Computed values

TiMo2AlC2 (space group P63/mmc); PBEsol+DMFT; maximum PM-phase persistent d-shell moment: 0.115 μ_B; largest instantaneous d-shell magnetic moment: 1.742 μ_B; mass enhancement m*/m: 1.114
Ba3Ga2WO9 (space group P-3m1); PBEsol; E_f: -2.53 eV atom⁻¹
Li2Ba2ZrS5 (space group C2/m), biaxially strained by +1% in the (001) plane, cell otherwise fixed; r2SCAN (remark: without LO-TO splitting); highest phonon wavenumber at q = 0 (without LO–TO splitting): 438 cm⁻¹
CsRb2Na3P2 (space group R-3m); MACE-MPA-0 (machine-learned potential); E_f: -0.21 eV atom⁻¹
Ba2MgInZn2Ga4 (space group C222); r2SCAN; density: 5.768 g/cm^3; mean nearest-neighbour distance: 2.838 Å; unit-cell parameter a: 6.471 Å; b: 11.30 Å; c-axis length: 6.485 Å; average distance d_avg from Mg to the 4 nearest atoms: 2.742 Å
MgHg2Be2ZnS6 (space group Cm); r2SCAN50; calculated band-gap energy: 5.00 eV
CdInGaSe2Te2 (space group C2); AM05; electron effective mass m*: 0.12 m_0
ZnGa6SnN8 (space group P-42m); PBEsol; calculated min. direct gap: 0.879 eV
Nb2Se3Te (space group P-6m2); rMS-RPBEl (remark: doubtful: it includes the strain energy of another functional's geometry); E_f: -0.69 eV atom⁻¹
Li2Ge4Sb5As (space group Cm); PBEsol; calculated band-gap energy: 0.00 eV
Cu2ZnSiO4 (space group I-4); r2SCAN; density of states N(E) averaged over approximately EF ± 0.2 eV: 0.524 states/eV per atom
NaIH6 (space group R-3m); PET-MAD-S 1.6+D3(BJ) (machine-learned potential) (remark: doubtful: it relaxed to a cell whose proportions differ from the given one's by over 8%); E_f: 0.81 eV atom⁻¹